At the DD-PBE0 on HSE06 geometries level, a Cu_Hf center in monoclinic hafnium dioxide (charge 0, spin 1/2, about C1 symmetry, nucleus: Hf with 7 O at 2.04 to 2.24 Å, 2.09 Å from the atom with the most spin) (remark: hardly checked against measurements for such a metal; a lower, rearranged state exists; the isotropic part lacks core polarization) shows an isotropic component of the ¹⁷⁷Hf hyperfine tensor of -19.7 MHz and an axial part (A∥ − A_iso)/2 of the ¹⁷⁷Hf hyperfine tensor of -0.76 MHz.
At the r2SCAN+rVV10//rev-vdW-DF2 level, CH3NCH2 on the Si-terminated (111) surface of CoSi2 (remark: the same calculation in rev-vdW-DF2 missed its lab check) shows a chemisorption or physisorption energy (negative if bound) of -1.77 eV and a formation energy taking CH4(g), NH3(g) and H2(g) as reference states of 1.72 eV.
According to r2SCAN, an O_i center in monoclinic zirconium oxide (charge +2) (remark: such values missed their lab check) has an O 1s initial-state CLS (binding-energy scale, perfect-crystal reference) of one atom at a distance of 0.0 Å from the defect centre of 6.02 eV, an initial-state O 1s BE shift vs. pristine bulk (one atom at 1.5 Å from the defect center, lower-valued of 2 distinct environments there) of 3.52 eV, an initial-state O 1s core-level binding energy shift relative to the pristine crystal for an atom 1.5 Å from the defect center (higher value of 2 inequivalent site types at that distance) of 3.60 eV, an initial-state O 1s BE shift vs. pristine bulk (one atom at 2.4 Å from the defect center, lower-valued of 2 distinct environments there) of 0.31 eV, an initial-state O 1s core-level binding energy shift relative to the pristine crystal for an atom 2.4 Å from the defect center (higher value of 2 inequivalent site types at that distance) of 0.40 eV and an O 1s initial-state CLS (binding-energy scale, perfect-crystal reference) of one atom at a distance of 2.7 Å from the defect centre of 0.27 eV.
According to r2SCAN+rVV10, a 5-atom Zn cluster on Si(111), with one H on each top Si atom (lowest heaped or upright form) has a d_min(Zn-Zn) in the cluster of 2.55 angstrom, a distance to the nearest surface H atom of 2.42 angstrom, a total Bader charge of the cluster of 0.11 e, a net spin magnetisation of the cluster by Hirshfeld partitioning of 0.0 Bohr magnetons and a cluster–support adhesion energy, E_adh (gas-phase cluster fixed in the adsorbed geometry as reference, positive for binding) of 0.46 eV.
At the HSE06 + transition-state theory with r2SCAN prefactors level, an O vacancy with two H inside, in amorphous GaZnO (cation ratio Ga:Zn = 1:2) (mean over sites) (remark: a learned potential made the glass; not checked against measurements) shows a log10 hop frequency per second over the lowest barrier taking two H bonded to metals to one H bonded to a metal plus a hydroxyl, charge 0, 100 °C of -6.2, a log10 hop frequency per second over the lowest barrier taking two H bonded to metals to one H bonded to a metal plus a hydroxyl, charge 0, 250 °C of -0.8 and a log10 hop frequency per second over the lowest barrier taking two H bonded to metals to one H bonded to a metal plus a hydroxyl, charge 0, 400 °C of 2.3.
At the PBEsol on HSE06 geometries level, a vacancy of Sr in tetragonal SrTiO3 in I4/mcm (charge -1, spin 1/2, about C1 symmetry, nucleus: Ti with 6 O at 1.85 to 2.08 Å, 2.08 Å from the atom with the most spin, mean of 2 alike) (remark: this charge is never the stable one; some of the distortion may be the host's own) shows an A_iso(⁴⁷Ti) of 2.05 MHz, a ⁴⁷Ti anisotropic hyperfine coupling b (A∥ = a + 2b) of -0.10 MHz, an e²qQ/h of ⁴⁷Ti of 7.60 MHz and a site spin magnetisation (Voronoi-cell integration) of -0.020 electrons.
At the rev-vdW-DF2 level, CHCH2CCCHCHC* → CHCHCCCHCHC* + H* on Ir(211) (remark: this method missed its lab check) shows an intrinsic activation energy of the surface step, from the adsorbed reactant of 0.79 eV.
According to ωB97M-V//ωB97X-D3(BJ), gaseous SiClI2 (name: chlorodiiodosilyl radical) (remark: not checked against measurements) has a first vertical ionization energy of 8.26 eV, an EA_v of 2.29 eV, an EA_adiab of 3.27 eV and an anion VDE of 3.76 eV.